Calculated properties

We ran r2SCAN+rVV10 on the lanthanum yttrium telluride LaYTe$_{3}$ (space group Cmcm) and found that its C$_{44}$ is 10.7 GPa, its C$_{55}$ is 24.8 GPa and its C$_{66}$ is 35.0 GPa.

When the copper zinc fluoride CuZnF$_{6}$ (space group P-31c) is calculated with r2SCAN meta-GGA, the ⟨V$_{Bader}$⟩(Cu) is 6.5 Å3, the ⟨V$_{Bader}$⟩(Zn) is 7.8 Å3 and the ⟨V$_{Bader}$⟩(F) is 12.5 Å3.

We ran r2SCAN meta-GGA on the vanadium gallium carbide V$_{3}$GaC$_{2}$ (space group P6$_{3}$/mmc) and found that its ⟨V$_{Bader}$⟩(V) is 8.8 Å3, its ⟨V$_{Bader}$⟩(Ga) is 17.7 Å3 and its ⟨V$_{Bader}$⟩(C) is 10.5 Å3.

When the Ba-Mg-Pt-Sn compound BaMgPt$_{2}$Sn (space group I-4m2) is calculated with r2SCAN meta-GGA, the unscreened plasma energy of the conduction electrons is 4.72 eV, the minimum unscreened plasma energy over polarizations is 3.86 eV, the lowest bulk plasmon energy is 11.36 eV, the localised surface plasmon Q factor (−ε$_{1}$/ε$_{2}$) for 633 nm light is 0.56, the solar energy absorption of an opaque layer is 40 % and the luminous transmittance T$_{lum}$ for a 10 nm thin film is 44 %.

When KAgPuTeSe$_{2}$ (space group P2$_{1}$/m) is calculated with r2SCAN+rVV10, the DOS at the Fermi level is 0.44 per eV per atom.

We ran r2SCAN+rVV10 on ScTiTe4 (space group P2/m) and found that its average net Bader charge per Sc atom is 1.62 e, its average net Bader charge per Ti atom is 1.50 e and its average net Bader charge per Te atom is -0.78 e.

We ran r2SCAN meta-GGA on the Zr-Cu compound Zr$_{3}$Cu$_{2}$ (space group P4/mmm) and found that its ħω_p is 3.69 eV, its square root of the mean-square Fermi velocity is 3.90 ×10⁵ m/s, its ρ$_{0λ}$ product is 15.2 ×10⁻¹⁶ Ω m², its minimum plasma frequency is 2.72 eV, its ω$_{p}$,max is 4.09 eV and its ρ$_{0λ}$ along the best axis is 12.1 ×10⁻¹⁶ Ω m².

When the zirconium copper silicide Zr$_{2}$CuSi (space group P2$_{1}$/m) is calculated with r2SCAN meta-GGA, the K$_{0}$ is 138 GPa.